Calculated properties

Formula	Space group	Method	Formation energy [eV/atom]
rhombohedral LaCo6Ga12	R-3m	DFT (r2SCAN)	-0.20